DFT results

Compound; Symmetry; Theory; Electron effective mass [electron masses]
GdPdBi; F-43m; r²SCAN+rVV10; 0.51
CsK2MnH6; I4/mmm; r²SCAN; 0.99
KAuH3; I4/mmm; r²SCAN; 0.33
Sr8AsP3Cl4; R-3m; r²SCAN+rVV10; 0.46
KMo2SbO8; P-1; r²SCAN; 6.20
Pb5SnBr12; C2/m; r²SCAN+rVV10; 0.47
RbAuCl2; P6_3/mmc; r²SCAN+rVV10; 0.75
Cs2Pu3RuO12; C2/m; r²SCAN; 2.00
HfZrRh2Sb2; R3m; r²SCAN; 1.40
ottemannite Sn2S3; Pnma; r²SCAN+rVV10; 0.66
LaBi3S6; P21/m; r²SCAN+rVV10; 1.00
NaLi3GeO4; I41/a; r²SCAN; 0.52
LiZrCoGe; F-43m; r²SCAN; 2.10
Mg2ScWO6; P1; r²SCAN+U; 5.70
NH4InCl4; I41/a; r²SCAN+rVV10; 0.63
Cs5H3At2; C2/m; r²SCAN+rVV10; 0.72
BaTb2NiO5; Immm; r²SCAN+U; 0.79
Li2TlReCl8; P-1; r²SCAN+rVV10; 1.40
Cs2CaPaSe4; P2/m; r²SCAN+rVV10; 1.30
Rb2LiYCl6; Fm-3m; r²SCAN+rVV10; 1.80
K3AlTe3; P21/c; r²SCAN+rVV10; 0.91
Ca2LaRuO6; P-1; r²SCAN; 2.00
CsMoBr6; C2/c; r²SCAN+U+rVV10; 1.90
Gd2SiCl2; P-3m1; r²SCAN+rVV10; 0.33